formula & symmetry & system & theory & result \\
\hline
SrCaO2 & R-3m & +2.4% uniaxial strain along [0001], other dimensions held & GGA-PBE & mean nearest-neighbour distance 2.505 angstrom; d$_{min}$(Ca–first shell) 2.482 angstrom; d$_{max}$ from Ca to its first coordination shell 2.482 angstrom \\
Mg$_2$Zn$_3$O$_5$ & C2/m & +4.5% shear, axes [010] and [100] & GGA-PBE & mean nearest-neighbour distance 2.127 angstrom; d$_{min}$(Zn–first shell) 2.140 angstrom; d$_{max}$ from Zn to its first coordination shell 2.203 angstrom \\
CaF$_2$ & Pmc2$_1$ & +2.25% shear, axes [100] and [010] & GGA-PBE & mean nearest-neighbour distance 2.284 angstrom; d$_{min}$(Ca–first shell) 2.220 angstrom; d$_{max}$ from Ca to its first coordination shell 2.448 angstrom \\
Zn$_2$SnGeO$_6$ & R3 & +1.5% (0001) biaxial strain, out-of-plane dimension fixed & GGA-PBE & mean nearest-neighbour distance 1.986 angstrom; d$_{min}$(Zn–first shell) 2.025 angstrom; d$_{max}$ from Zn to its first coordination shell 2.045 angstrom \\